DFT results

[CCSD(T)//PBE0-D3(BJ)] the gas-phase reaction InBr3(AsH3) → InBr3 + AsH3: BDE at 298 K = 49.5 kJ/mol
[B3LYP-D4/C-PCM with no outer waters] aqueous C5H9NO2, singlet, protonated at amine N; ligand, in any protonation state: L-prolinate: harmonic frequency of the highest-energy normal mode = 3494 cm⁻¹
[rev-vdW-DF2 on r2SCAN+rVV10 geometries] a-SiCN:H with 39 at.% H (modeled as Si₃₆N₂₂C₂₈H₅₄), reaction Si-H + HF → Si-F + H2 of one molecule with one Si-H bond, for the bond with the lowest-lying transition state identified (remark: barely checked against measurements; the glass is a bond-switching model; probably about 0.2 eV too low, to judge by coupled cluster on molecules): activation energy relative to the molecule's lowest-energy state next to the bond = 0.87 eV
[r2SCAN ΔSCF] a-InGaZnO₄ (low density, 5.53 g/cc), In atom (neighbours O at 2.14, 2.14, 2.19, 2.31 and 2.38 Å; H at 1.81 Å; nearest metal Zn at 3.17 Å; 1.81 Å from the defect) at interstitial H (charge -1; as H on metal; nearest metals In at 1.8 Å, In at 2.0 Å, In at 3.3 Å, Zn at 3.4 Å and Ga at 3.4 Å) (remark: not checked against measurements; a learned potential made the glass; usually not the lowest form at this charge; without the cell's charged background, about 0.2 eV higher per unit of positive charge): In 3d core-level shift (CLS) from the mean In binding energy in the pristine film = -0.12 eV